Formula & Symmetry & Theory & Remark & Result \\
\hline
YIn₃Te₆ & P2₁/m & r2SCAN+rVV10 & - & electrons per atom (filled shells, Te 5p) 4.4; band centre from the valence band top (filled shells, Te 5p) -2.39 eV \\
LaRuGe & P4/nmm & r2SCAN meta-GGA & metallic, and in good metals electrons carry most of the heat & electronic thermal conductivity by Wiedemann Franz at 300 K 11 W/(m K); bulk over shear modulus 2.00; longitudinal sound speed 3.96 km/s; transverse sound speed 2.17 km/s; mean sound speed 2.42 km/s; Debye temperature 256 K; minimum lattice thermal conductivity 0.59 W/(m K) \\
TaNb₂W & P4/mmm & r2SCAN meta-GGA & - & mean Bader basin volume (Ta) 17.6 Å³; mean Bader basin volume (Nb) 15.7 Å³; mean Bader basin volume (W) 20.6 Å³ \\
Cs₃Pm₂BiSe₆ & C2/m & HSE06 hybrid DFT & 4f levels left out & calculated band gap 2.94 eV \\
CaY2Pt3 & P4/mmm & r2SCAN meta-GGA & - & colour CIELAB (L*) 80; colour CIELAB (a*) 2; colour CIELAB (b*) 16; colour CIELAB (C*) 16 \\
Ir₄Zn₂SnGe & P4/mmm & r2SCAN meta-GGA & - & electrons per atom (filled shells, Ir 5d) 8.3; band centre from the Fermi level (filled shells, Ir 5d) -2.99 eV; electrons per atom (filled shells, Zn 3d) 10; band centre from the Fermi level (filled shells, Zn 3d) -7.62 eV; electrons per atom (filled shells, Sn 5s) 1.3; band centre from the Fermi level (filled shells, Sn 5s) -9.21 eV \\
AuTe₂F & Cm & r2SCAN+rVV10 & - & elastic constant (C44) 28.4 GPa; elastic constant (C55) 12.8 GPa; elastic constant (C66) 14.7 GPa; elastic constant (C15) -3.1 GPa; elastic constant (C25) 6.2 GPa; elastic constant (C35) -1.9 GPa \\
VCr₁₄Fe & Cmmm & r2SCAN meta-GGA & - & volume 12.9 Å³ per atom \\
NaGaO₂ & Pbca & r2SCAN meta-GGA & - & nearest neighbours (Ga–O) 1.84 Å; nearest neighbours (Na–O) 2.27 Å \\
Y₈ZnGe₃Te₄ & R3̄m & r2SCAN+rVV10 & - & mean Bader basin volume (Y) 16.9 Å³; mean Bader basin volume (Zn) 33.0 Å³; mean Bader basin volume (Ge) 35.8 Å³; mean Bader basin volume (Te) 40.4 Å³ \\
La₂AuGe & P2₁/m & r2SCAN meta-GGA & - & states at the Fermi level per eV per atom of its element (La 5d) 0.97; states at the Fermi level per eV per atom of its element (La 4f) 0.089; states at the Fermi level per eV per atom of its element (Au 5d) 0.064; states at the Fermi level per eV per atom of its element (Ge 4s) 0.015; states at the Fermi level per eV per atom of its element (Ge 4p) 0.26 \\
BaNiPdGe₂ & I4̄m2 & r2SCAN meta-GGA & - & field gradient Vzz (Ba) -7.89 ×10²¹ V/m²; field gradient's asymmetry (Ba) 0.00; quadrupole coupling size (Ba) 45.0 MHz; highest NQR line (Ba) 22.5 MHz; field gradient Vzz (Pd) 4.84 ×10²¹ V/m²; field gradient's asymmetry (Pd) 0.00 \\